Calculated properties

Calculations on Al2PtRu3Ti2 (P4/mmm) with PET-OMAD-S (machine-learned potential) yield a shear modulus (Hill average) of 103.6 GPa, a Young's modulus (Hill average) of 265.8 GPa, an elastic constant C11 of 347.7 GPa, an elastic constant C12 of 140.9 GPa, an elastic constant C13 of 118.2 GPa and an elastic constant C33 of 383.1 GPa.

Calculations on CuAu-ordered silver indium selenide with DFT (PBEsol) yield a shear modulus (Hill average) of 14.27 GPa, a Young's modulus (Hill average) of 39.38 GPa, an elastic constant C11 of 78.37 GPa, an elastic constant C12 of 35.47 GPa, an elastic constant C13 of 48.73 GPa and an elastic constant C33 of 67.69 GPa.

Calculations on ordered Na0.75Li0.25Cl0.5I0.5 (C2) with DFT (PBEsol) yield a shear modulus (Hill average) of 2.40 GPa, a Young's modulus (Hill average) of 6.83 GPa, a highest zone-centre vibration of the computed cell of 356.9 cm⁻¹, an energy of mixing from Li2ClI and Na2ClI in the I-42d structure of -0.512 meV/atom, a Poisson's ratio (Hill average) of 0.424 and a longitudinal speed of sound in a polycrystal of 2.669 km/s.

Calculations on Cu2Se3Zr (C2/m) with PET-OMAD-S+D3(BJ) (machine-learned potential) yield a shear modulus (Hill average) of 28.19 GPa, a Young's modulus (Hill average) of 73.47 GPa, a highest zone-centre vibration of the computed cell of 280.2 cm⁻¹, a Poisson's ratio (Hill average) of 0.303, a longitudinal speed of sound in a polycrystal of 3.891 km/s and a transverse speed of sound in a polycrystal of 2.069 km/s.

With PET-OMat-S (machine-learned potential), we obtain for AlPd6Ta (P4/mmm) a shear modulus (Hill average) of 80.77 GPa, a Young's modulus (Hill average) of 209.2 GPa, an elastic constant C11 of 260.0 GPa, an elastic constant C12 of 125.1 GPa, an elastic constant C13 of 131.1 GPa and an elastic constant C33 of 239.1 GPa.

Calculations on Br5ClGeRbSc (P1) with PET-OMat-S (machine-learned potential) yield a shear modulus (Hill average) of 4.89 GPa, a Young's modulus (Hill average) of 12.91 GPa, a highest zone-centre vibration of the computed cell of 272.2 cm⁻¹, an energy of mixing from RbScGeCl6 and RbScGeBr6 in the P312 structure of -0.534 meV/atom, a Poisson's ratio (Hill average) of 0.319 and a longitudinal speed of sound in a polycrystal of 2.408 km/s.

With MACE-MPA-0 (machine-learned potential), we obtain for ordered Be2Zn0.5Cd0.5Se3 (P1) a shear modulus (Hill average) of 33.38 GPa, a Young's modulus (Hill average) of 85.85 GPa, a highest zone-centre vibration of the computed cell of 498.7 cm⁻¹, an energy of mixing from Be2ZnSe3 and Be2CdSe3 in the Cc structure of 5.142 meV/atom, a Poisson's ratio (Hill average) of 0.286 and a longitudinal speed of sound in a polycrystal of 4.866 km/s.

Calculations on NiPtSi2Ti2 (Pmn21) with DFT (PBEsol) yield a shear modulus (Hill average) of 107.6 GPa, a Young's modulus (Hill average) of 272.9 GPa, a Poisson's ratio (Hill average) of 0.268, a longitudinal speed of sound in a polycrystal of 6.442 km/s, a transverse speed of sound in a polycrystal of 3.626 km/s and an elastic Debye temperature of 501.7 K.